{"compound": "N_O in amorphous In-Ga oxide (In:Ga = 1:5)", "system": "at the oxygen site whose three bonds to gallium measured 1.84, 1.85 and 2.14 Å before defect formation", "method": "HSE06 (relaxed in HSE06)", "remark": "a learned potential made the glass; not checked against measurements, and a related check on crystals missed; the RPA puts such levels lower in energy; one site in one model", "transition level (-/+) below Ec [eV]": 0.87}
{"compound": "amorphous InGaZnO_x (In/Ga/Zn molar ratio 3/2/1)", "system": "In atom (bonded to 5 O; 3.73 Å from the defect) at an O vacancy holding one H (charge -1; as H on metal; the missing O was bonded to 2 In, 1 Ga and 1 Zn; nearest metals Zn at 1.8 Å, Ga at 2.0 Å, In at 2.2 Å, In at 2.6 Å and In at 3.3 Å)", "method": "HSE06 on r2SCAN geometries", "remark": "such values missed their lab check, which had only other elements; a learned potential made the glass; it may ionize in a larger cell; metals trap two of the electrons, and in HSE06 such forms are almost never as stable as charge +1; includes a lasting rearrangement of the glass; the sign means little, as η is near 1", "C_Q(¹¹⁵In) [MHz]": 254}
{"compound": "bare Pt(111)", "system": "band of the symmetric Ru-O stretch of O bonded to Pt and Ru (one mode per cell) at the reacting site after the step RuO4 → RuO3* + O*, 1.1 nm² cell", "method": "rev-vdW-DF2", "remark": "such values missed their lab check in r2SCAN+rVV10; the product may have lower forms", "harmonic frequency [cm^-1]": 722}
{"compound": "ligand-exchange pathway from SiH3N(CH3)2 + BBr3 to SiH2BrN(CH3)2 + BHBr2 in the gas phase", "method": "ωB97X-D3(BJ)", "activation entropy ΔS‡ at 298 K and 1 bar for the singlet pathway from isolated reactants [J/(mol K)]": -185.3, "ZPE(TS) − ΣZPE(isolated reactants) for the singlet path [kJ/mol]": 10.6}
{"compound": "Ti2AlN", "space_group": "P63/mmc", "system": "C trapped at a vacancy of Ti, C next to 3 Al and 3 Ti, including the vacancy's formation, C taken from diamond, removed Ti referred to the pure element", "method": "DFT (r2SCAN)", "remark": "not checked against measurements; a site further from the vacancy may bind it more", "dissolution energy neglecting zero-point vibrations [eV]": 4.67}
{"compound": "cubic CdTe (cadmium telluride)", "space_group": "F-43m", "system": "under hydrostatic tension", "method": "DFT (r2SCAN)", "remark": "past the first instability in r2SCAN", "effective elastic constant of the slowest sound wave at a mean linear strain of 12% [GPa]": -2.8}
{"compound": "cuprite Cu2O", "system": "Pt_i defect, μi = μi(pure element) for every species", "method": "hybrid DFT (HSE06)", "remark": "a lower state may be missing; a hybrid suits this metal reservoir poorly; not checked against measurements", "defect formation energy with EF halfway between the VBM and CBM [eV]": 3.00, "defect charge state q (EF at midgap) [e]": 0.00, "defect formation energy at the valence band maximum (q = 0) [eV]": 3.00}
{"compound": "indium gallium oxide (amorphous, 2 In per 1 Ga)", "system": "O atom (bonded to 3 In at 2.04 to 2.10 Å), pristine, quenched model 8", "method": "r2SCAN with semicore states", "remark": "such values missed their lab check; a learned potential made the glass", "¹⁷O NMR quadrupolar coupling parameter C_Q [MHz]": 4.42}
{"compound": "monoclinic Ga2O3", "system": "(N_O–V_O) defect complex, O sites with 4 Ga ligands, mean bond length 2.01 Å, and 3 Ga ligands, mean bond length 1.87 Å, net spin moment 0 μB when the charge is +3 and 1 μB when it is +2", "method": "hybrid DFT (HSE06)", "remark": "the pair isn't bound at some charges", "ΔQ (+3/+2) [amu^½ Å]": 4.27, "maximum atomic displacement between charge states +3 and +2 [angstrom]": 0.59}
{"compound": "P-4m2 Si3Ge with 7.5×10²⁰ Mn atoms/cm³ occupying 6.25% of the Ge positions", "system": "chemically ordered alloy, periodic neutral impurities, r2SCAN lattice of the undoped host, spin-orbit coupling neglected", "method": "LAK on r2SCAN geometries", "remark": "not checked against measurements", "EC at 0.33 of ΓZ minus E_CBM (undoped host) [eV]": 0.156, "change on doping in the energy of the conduction valley at 0.33 of the way from Γ to Z relative to the band edge [eV]": -0.038}
{"compound": "initially bare GaAs(110), after adsorbing 2.2 O per nm²", "system": "reaction 1/2 O2(g) → O(surface), 1.35 nm² cell", "method": "RPBE//r2SCAN+rVV10", "remark": "r2SCAN+rVV10 missed its lab check on metals; a rebuilt layer, which a real surface needn't reach", "avg. reaction energy, zero to current coverage [eV]": -2.19, "incremental reaction energy, averaged from 0.7 per nm² up to this coverage [eV]": -2.44}
{"compound": "gas-phase reaction of SnCl4 with HN(CH3)2 to form Sn(N(CH3)2)Cl3 by proton transfer and HCl elimination", "method": "PW6B95-D3(BJ)//ωB97X-D3(BJ)", "remark": "the same calculation in ωB97M-V missed its lab check on activation energies; the saddle lies below the separated products", "enthalpic barrier at 298 K from infinitely separated reactants along the singlet reaction path [kJ/mol]": 40.7}
{"compound": "amorphous Ga-Zn oxide (Ga:Zn = 2:1)", "system": "O atom (bonded to 3 Ga; 3.98 Å from the defect) at interstitial H (charge -1; as H on metal; nearest metals Zn at 1.6 Å, Zn at 1.7 Å, Zn at 2.8 Å, Ga at 3.0 Å and Zn at 3.1 Å)", "method": "DFT (r2SCAN)", "remark": "such values missed their lab check; a learned potential made the glass; usually not the lowest form at this charge", "¹⁷O NMR quadrupolar coupling parameter C_Q [MHz]": 4.64, "EFG asymmetry parameter η": 0.59}
{"compound": "reaction TiCpCl3* → Ti(cyclo[CCHCHCHCH])Cl3* + H* on Al-terminated γ-TiAl(110) precovered with 6.6 H per nm²", "system": "A = 1.37 nm²", "method": "harmonic transition-state theory on RPBE//rev-vdW-DF2", "remark": "the layer rearranges into a lower form than its reference; the layer has a lower arrangement that the search missed; counts from the reactant's rearranged layer; the top may be too high, as its layer is in a higher form than the reactant's; may be too fast, as any rise to the separated fragments isn't counted", "log10 of the forward rate constant in s⁻¹ at 200 °C": -2.7, "log10 of the forward rate constant in s⁻¹ at 300 °C": -0.1, "log10 of the forward rate constant in s⁻¹ at 400 °C": 1.8}
{"compound": "O vacancy near the SiO2 interface on the polar faces of 4H-SiC (model 3)", "system": "0.6 Å into the amorphous SiO2 from interface 2, the C face, (000-1), of 4H-SiC against SiO2, total charge +1, reaction: among the atoms of Si-H-C, a step that breaks C-H and Si-H and forms C-Si and O-H", "method": "DFT (r2SCAN)", "remark": "one path at one site in one model; a more direct path may be much lower; the reactants have a lower arrangement; not checked against measurements", "barrier for the forward reaction [eV]": 0.65}
{"compound": "wurtzite AlN", "system": "(B_Al–Li_Al) defect complex, charge -1, spin 1/2, about C1 symmetry, nucleus: N with 1 B at 1.67 Å and 3 Al at 1.93 to 1.94 Å, 2.5 Å from the atom with the most spin", "method": "r2SCAN on HSE06 geometries", "remark": "in a test radical the isotropic part was over 25% off the all-electron value", "isotropic ¹⁴N hfcc [MHz]": 16.8, "¹⁴N anisotropic hyperfine constant b (A∥ = a + 2b) [MHz]": 5.16}